DFT results

At the r2SCAN level, Cu2GaTeSe2 (space group Cc) shows a D(E<sub>F</sub>) with spin-orbit interaction of 0.44 per eV per atom.
According to r2SCAN, Mg<sub>2</sub>RhPt<sub>5</sub> (space group Pbam, No. 55) has a D(E<sub>F</sub>) with spin-orbit interaction of 0.81 per eV per atom and a binding energy per atom relative to free atoms (SOC included) of 4.85 eV per atom.
At the r2SCAN level, ordered Sr<sub>0.2</sub>Ca<sub>0.8</sub>Au (space group P4/mmm, No. 123) shows a D(E<sub>F</sub>) with spin-orbit interaction of 0.65 per eV per atom.
According to r2SCAN, MgTiIr<sub>2</sub> (space group P4/mmm, No. 123) has a D(E<sub>F</sub>) with spin-orbit interaction of 0.15 per eV per atom and a binding energy per atom relative to free atoms (SOC included) of 5.62 eV per atom.
At the r2SCAN level, Y2PtGe3 (space group Fmmm) shows a D(E<sub>F</sub>) with spin-orbit interaction of 0.43 per eV per atom.
According to r2SCAN, Pd2AgSb2 (space group C2/m) has a D(E<sub>F</sub>) with spin-orbit interaction of 0.34 per eV per atom.
According to r²SCAN+rVV10, CeTe<sub>2</sub>S (space group Cmcm, No. 63) has a D(E<sub>F</sub>) with spin-orbit interaction of 0.24 per eV per atom.
At the r2SCAN level, FeIr<sub>4</sub>Zn<sub>2</sub>Ge (space group P4/mmm, No. 123) shows a D(E<sub>F</sub>) with spin-orbit interaction of 0.19 per eV per atom.
At the r2SCAN level, Hf3C2P (space group P63/mmc) shows a D(E<sub>F</sub>) with spin-orbit interaction of 0.22 per eV per atom and a binding energy per atom relative to free atoms (SOC included) of 7.32 eV per atom.
At the r2SCAN level, TlSc3N2 (space group P63/mmc) shows a D(E<sub>F</sub>) with spin-orbit interaction of 0.31 per eV per atom.
According to r2SCAN, ThRuIn (space group C2/m) has a D(E<sub>F</sub>) with spin-orbit interaction of 0.40 per eV per atom.
At the r2SCAN level, Sr<sub>8</sub>Pd<sub>5</sub>Au (space group I-4, No. 82) shows a D(E<sub>F</sub>) with spin-orbit interaction of 0.41 per eV per atom.
According to r2SCAN, CuAu7Ga2Sb2 (space group I4/mmm) has a D(E<sub>F</sub>) with spin-orbit interaction of 0.33 per eV per atom.
According to r2SCAN, CoAlAm<sub>3</sub>S<sub>7</sub> (space group P6<sub>3</sub>, No. 173) has a D(E<sub>F</sub>) with spin-orbit interaction of 0.87 per eV per atom.
According to r²SCAN+rVV10, InSn2Bi (space group Pmmn) has a D(E<sub>F</sub>) with spin-orbit interaction of 0.45 per eV per atom.
At the r2SCAN level, Cu<sub>4</sub>AuAl (space group C2/m, No. 12) shows a D(E<sub>F</sub>) with spin-orbit interaction of 0.30 per eV per atom.
According to r2SCAN, TiIrAu (space group C2/m, No. 12) has a D(E<sub>F</sub>) with spin-orbit interaction of 0.52 per eV per atom.
According to r2SCAN, La2Ir2Ge2C (space group C2/m) has a D(E<sub>F</sub>) with spin-orbit interaction of 0.60 per eV per atom.
At the r2SCAN level, Sc<sub>6</sub>AuSb<sub>2</sub> (space group P-62m, No. 189) shows a D(E<sub>F</sub>) with spin-orbit interaction of 0.65 per eV per atom.
According to r²SCAN+rVV10, AuSn<sub>2</sub>Se<sub>4</sub> (space group Cc, No. 9) has a D(E<sub>F</sub>) with spin-orbit interaction of 0.24 per eV per atom.
According to r2SCAN, La<sub>2</sub>Rh<sub>4</sub>BiAs<sub>3</sub> (space group P-4m2, No. 115) has a D(E<sub>F</sub>) with spin-orbit interaction of 0.62 per eV per atom.
At the r2SCAN level, LaAuZn (space group P63/mmc) shows a D(E<sub>F</sub>) with spin-orbit interaction of 0.57 per eV per atom.
According to r²SCAN+rVV10, La<sub>2</sub>IrTe (space group R3m, No. 160) has a D(E<sub>F</sub>) with spin-orbit interaction of 0.81 per eV per atom.
At the r2SCAN level, NiPtCu (space group Imm2, No. 44) shows a D(E<sub>F</sub>) with spin-orbit interaction of 0.76 per eV per atom and a binding energy per atom relative to free atoms (SOC included) of 4.61 eV per atom.